DFT results

formula  symmetry  functional  result
Co3IrGa4  I4/mmm  r2SCAN  reflectance (450 nm) 42 %; reflectance (550 nm) 48 %; reflectance (633 nm) 51 %; reflectance (650 nm) 51 %
C2 Hf4 In1 P1  P$\bar{6}$m2  r2SCAN  band centre from the Fermi level (filled shells, C 2p) -3.40 eV; electrons per atom (filled shells, P 3p) 3.8; band centre from the Fermi level (filled shells, P 3p) -3.15 eV